Computed values

We ran HSE06+D3 on beta-strontium bromide (space group Fm-3m, #225) (remark: without LO-TO splitting) and found that its highest Γ-point phonon frequency is 114 cm-1.
We ran B3PW91 on PbSi5 (space group C2/m) (-1.2% biaxial strain in the (001) plane) and found that its theoretical E_gap is 0.9 eV.
When RhPt5 (space group Cmmm, #65) (+3% biaxial strain in the (010) plane, other dimensions held) is calculated with HSE (remark: without LO-TO splitting), the highest Γ-point phonon frequency is 169 cm-1.
When Ir4Bi3SbP4 (space group P1, #1) is calculated with GGA-PBEsol (remark: doubtful: the gap is so narrow that the bands may be inverted), the average electron effective mass is 0.29 mₑ.
When CaGe2AsP (space group P2/m, #10) is calculated with rVV10, the bulk modulus B0 is 46 GPa.
When Ta2ZrC3 (space group Immm, #71) is calculated with r²SCAN, the volume per atom is 12 Å³/atom.
We ran HSE06+D3(BJ) on ReMo2S4SeTe (space group Cm, #8) and found that its theoretical E_gap is 0.0 eV.
We ran PET-OMat-S+D3(BJ) (machine-learned potential) on Ga2S2BrI (space group Pmm2, #25) (remark: without LO-TO splitting) and found that its highest Γ-point phonon frequency is 338 cm-1.
When K4CdAs2 (space group R-3m, #166) is calculated with GGA-PBEsol (remark: without LO-TO splitting), the highest Γ-point phonon frequency is 257 cm-1.
When Ba4MgTe5 (space group R-3m, #166) is calculated with HSE, the theoretical E_gap is 2.2 eV.
We ran r2SCAN+rVV10 on Y2Cu6B (space group Fm-3m, #225) and found that its DOS within ~0.2 eV of EF is 0.661 states/eV per atom.
When PtZnC4N4 (space group P42/mcm, #132) is calculated with PET-OMAD-S+D3(BJ) (machine-learned potential), the volume per atom is 19 Å³/atom.
When HfZr3N (space group Pm-3m, #221) is calculated with GGA-PBEsol, the νH is 0.270, the polycrystalline longitudinal sound velocity is 5.473 km/s, the transverse wave speed cT in a polycrystalline solid is 3.073 km/s and the θD^el is 386.8 K.
When ordered Si0.5Sn0.5 (space group P-6m2, #187) (+1% biaxial strain in the (0001) plane) is calculated with r²SCAN, the lattice parameter a is 4.275 Å, the lattice parameter c is 6.972 Å, the mass density is 4.418 g/cm^3, the average nearest-neighbor distance ⟨dNN⟩ is 2.496 Å, the shortest center-to-vertex distance in the Si coordination polyhedron is 2.373 Å and the maximum distance from Si to its first-shell neighbors is 2.620 Å.
We ran PBEsol0 on Sn2HgZn3Te6 (space group P3m1, #156) and found that its theoretical smallest direct gap is 1.518 eV.
We ran DFT-LDA on Ni2CuAl (space group P4/mmm, #123) and found that its bulk modulus B0 is 206 GPa.
When Ba2MgInAl6 (space group C222, #21) is calculated with MS2, the theoretical E_gap is 0.0 eV.
We ran PBEsol+D3 on LaHI2 (space group R3m, #160) and found that its volume per atom is 28 Å³/atom.
When Y2Ga3Al3 (space group Pmmm) is calculated with HSE12s (remark: doubtful: the k-mesh, or the interpolation on it, may be too coarse), the DOS within ~0.2 eV of EF is 0.390 states/eV per atom.
We ran mBEEF on NaLuRuH6 (space group F-43m, #216) and found that its average electron effective mass is 0.71 mₑ.
When Pt5S3Se5Te2 (space group P3m1, #156) is calculated with r2SCAN+D3(BJ) (remark: without LO-TO splitting), the highest Γ-point phonon frequency is 312 cm-1.
When Y2Ag3AuIn2 (space group P-4m2) is calculated with TM, the theoretical E_gap is 0.0 eV.
We ran LDA+U on GaVO4 (gallium vanadate) (space group F-43m, #216) and found that its bulk modulus B0 is 102 GPa.
We ran LDA+SOC on Zr2NbAu (space group P4/mmm, #123) and found that its DOS within ~0.2 eV of EF is 1.038 states/eV per atom and its mean carrier speed at the Fermi energy is 3.500 10⁵ m/s.